Calculated properties

Q: What does DFT (r2SCAN) give for the (100) surface of Cu2CdSiTe2S2 (space group C2) (ending in half a plane of Cu over Te, from the bulk band edges)?
A: The ionisation energy is 4.65 eV.

Q: What does hybrid DFT (HSE06) give for a (1 1 0) slab of ordered Cd0.75Zn0.25Se (space group P-43m, No. 215) (outermost layer CdZnSe2, subsurface Se, from the bulk band edges)?
A: The ionisation energy is 6.32 eV.

Q: What does DFT (r2SCAN) give for a (1 0 0) slab of Ca3Al2TiO8 (space group P21, No. 4) (outermost layer a half-occupied layer of O, subsurface 2 O, from the bulk band edges)?
A: The ionisation energy is 6.45 eV.

Task: estimate the DFT (r2SCAN) result for a (1 0 0) slab of silver indium tungsten oxide (space group P2/c, No. 13) (outermost layer a half-occupied layer of Ag, subsurface O, from the bulk band edges).
Answer: ionisation energy 4.76 eV

Task: estimate the hybrid DFT (HSE06) result for a (0001) slab of Cs2NaCrF6 (space group R-3m, No. 166) (outermost layer a half-occupied layer of Na, subsurface Cs, from the bulk band edges).
Answer: ionisation energy 5.75 eV

Q: What does hybrid DFT (HSE06) give for a (1 0 2) slab of AgCu3In4Te8 (space group P1, No. 1) (outermost layer 2 Te, subsurface AgCuIn2, from the bulk band edges)?
A: The ionisation energy is 5.21 eV.

Q: What does hybrid DFT (HSE06) give for a (2 1 0) slab of B3 magnesium telluride (outermost layer a half-occupied layer of Te, subsurface Mg, from the bulk band edges)?
A: The ionisation energy is 6.97 eV.

Q: What does DFT (r2SCAN) give for a (1 0 0) slab of AgSnVO5 (space group C2/c, No. 15) (outermost layer O, subsurface O and AgSnVO, from the bulk band edges)?
A: The ionisation energy is 6.54 eV.